H-transfer step from adsorbed CH₂CCH₂ to the Pt(111) surface, CH₂CCH₂* → CH₂CCH* + H* by optB88-vdW//rev-vdW-DF2 (remark: the same calculation in rev-vdW-DF2 missed its lab check) => transition-state energy relative to the adsorbed reactant 0.87 eV, E_a,app (from the gas-phase reactant) -1.41 eV
near-interface Si dangling bond (back bonds: 2 Si, 1 O) in HfO₂ on Si(001), 0.6 Å into the Si from interface 2, the lower (001) face of Si against HfO2, total charge -1, reaction: Si-H → bare Si + H in a nearby bond by r2SCAN + transition-state theory with a kT/h prefactor (remark: one path at one site in one model; a carrier stays in the bands, so the reacting atoms have another charge; the same calculation in HSE06 missed its lab check) => lg(k_f/s⁻¹), ZPE-corrected, at 125 °C -19.0, lg(k_f/s⁻¹), ZPE-corrected, at 400 °C -5.8, base-10 logarithm of the reverse rate constant (s⁻¹) including zero-point energy at 125 °C 7.3, base-10 logarithm of the reverse rate constant (s⁻¹) including zero-point energy at 400 °C 9.8
CH₃O adsorbed on the Rh(211) surface with 1.7 preadsorbed acetylacetonate ligands per nm², 1.78 nm² cell, acac: acetylacetonate by optB88-vdW//rev-vdW-DF2 (remark: the same calculation in rev-vdW-DF2 missed its lab check on clean surfaces) => ΔE_form with CH₄, H₂O and H₂ gases as the energy reference 0.29 eV
W(110) surface with a 1/2 ML (2×1) oxygen overlayer in threefold sites, C atom (in C6H14N; bonded to 3 H and C; one of 4 alike) of the adsorbed product of the step SiH3(NiPr2) → SiH3* + NiPr2*, adsorbate coverage of 0.88 per nm² by PBEsol ΔSCF on r2SCAN+rVV10 geometries (remark: not checked against measurements; the product may have lower forms) => C 1s binding energy shift with respect to C bound to 3 H and another C in gaseous SiH₃(NiPr₂) (adsorbate-free surface's work function added) -0.84 eV
Ir in place of one Cu atom 3.7 Å below the Cu(110) surface by RPBE on rescaled rev-vdW-DF2 geometries (remark: the same calculation in rev-vdW-DF2 missed its lab check on pure metals) => substitutional energy of Ir at the Cu site (μ_Ir and μ_Cu from the pure solids) 0.19 eV
α-cristobalite SiO₂(101) with a single-silanol density of 4.9 nm⁻², band of the O-H stretch of OH bonded to B (one mode per cell) at the reacting site before the step B-O-H* + HfCl4 → B-O-HfCl3* + HCl (earlier: BCl3 binds at O-H and loses Cl as HCl, then H2O replaces the grafted group's Cl with OH, releasing HCl (twice)), lateral cell size 1.6 nm² by PBEsol (remark: such values missed their lab check in r2SCAN+rVV10) => band position (harmonic approximation) 3707 cm⁻¹
bare tetragonal SrTiO3(001), TiO2-ended, recoil ejection of Sr from the surface, 21.69 eV Sr recoil perpendicular to and away from the surface, site 1.85 Å below the outermost atom, 12 Sr–O surface bonds, cell area 1.21 nm², 0 K, one run by r2SCAN molecular dynamics => potential energy gain after 139.5 fs 15.95 eV, potential energy gain after 160.5 fs 15.49 eV, potential energy gain after 184.5 fs 14.79 eV
near-interface hydrogen interstitial in a-Al₂O₃/ML-WSe₂, site in a-Al₂O₃ at 3.3 Å from interface no. 2, bound to 1 O in the +1 state and to 2 Al in the -1 state by HISS (remark: one site in one model; includes a wider rearrangement of the stack; the same calculation in HSE06 missed its lab check) => trap level E_t(+1/-1) measured from E_V of the WSe₂ monolayer 1.45 eV
reaction MoCp2Cl2(g) + 2 CH3CH(CH3)OH(g) → Mo(s) + 2 CpH(g) + 2 CH3C(CH3)O(g) + 2 HCl(g) by RPBE//rev-vdW-DF2 (remark: this method missed its lab check, putting depositions too far uphill) => electronic energy of reaction 1.62 eV, Gibbs reaction energy at 200 °C, all gases at 1 bar each -1.24 eV, Gibbs reaction energy at 300 °C, all gases at 1 bar each -1.75 eV, Gibbs reaction energy at 400 °C, all gases at 1 bar each -2.25 eV
gaseous Cu(acac)(py), name: (acetylacetonato)(pyridine)copper by binary-encounter-Bethe (BEB) theory on G0W0 levels//ωB97X-D3(BJ) (remark: not checked against measurements) => peak electron-impact total ionization cross section (TICS) 34.4 Å², electron energy E_max at peak ionization cross section 82 eV
wurtzite GaN with Mg on 8.33% of the cation sites and Si on 8.33% of the cation sites, (0001) film at +2% biaxial strain, one quasi-random Ga40Mg4Si4N48 cell, uniform polarization reversal through the layered hexagonal structure by PBEsol (remark: not checked against measurements) => ΔE_sw (switching barrier) 420.1 meV per formula unit, ΔE between final and initial polarization states, E_final − E_initial, with dopants kept on their original sites 2.0 meV per formula unit, spontaneous polarisation along c, taken as half the switched charge 127.0 μC/cm2
bare (0001) face of beta-Si₃N₄, N atom (in H6NSi3; bonded to 3 Si) of reacted trisilylamine (split into H6NSi3 (on N and Si) and 3 × H (on Si)), adsorbate coverage of 0.67 per nm² by PBEsol ΔSCF on r2SCAN+rVV10 geometries (remark: its lab check passed, but had no case like this; the surface is metastable, as it has a lower form; other products may be lower) => binding energy E_b of the nitrogen 1s level with respect to the vacuum level of the surface without adsorbates (calibrated to one measured line) 404.17 eV, N 1s chemical shift referenced to the substrate's own N 1s line 1.36 eV
reaction NiCp(NO)* → Ni(cyclo[CCHCHCHCH])(NO)* + H* on Al/Ni-terminated NiAl(110) precovered with 12.8 Al per nm², simulation cell of 0.94 nm² in the surface plane by r2SCAN+rVV10//rev-vdW-DF2 (remark: the same calculation in rev-vdW-DF2 missed its lab check on clean surfaces' barriers; the surface itself rearranges; the barrier may be too low, as DFT didn't follow the whole path; it binds differently on the clean surface) => ΔE_TS relative to the clean surface (gas-phase reference for both) -0.85 eV
polar orthorhombic (Pca21) HfO₂ with Sr on 3.12% of the cation sites and Nb on 6.25% of the cation sites, σ = 0, one Hf₂₉Nb₂SrO₆₄ SQS supercell, coherent polarization reversal with polar/spacer layer exchange by PBEsol (remark: not checked against measurements; another path to the same state is lower) => ΔE_sw (switching barrier) 75.9 meV per formula unit
the transition state of the gas-phase ligand exchange NbI5 + SiH(CH3)3 → NbHI4 + SiI(CH3)3, singlet path by ωB97X-D3(BJ) => Si···I separation in the nascent bond 2.76 angstrom, Mayer bond order (MBO) of the Si–I bond being formed 0.59
bare Al(100) following bromine adsorption, 12.6 × 10¹⁴ cm⁻² Br added, reaction HBr(g) → Br(surface) + 1/2 H2(g), lateral cell area of 1.27 nm² by r2SCAN+rVV10 (remark: this method missed its lab check; a rebuilt layer, which a real surface needn't reach) => integral reaction energy at this coverage, averaged from zero coverage -1.42 eV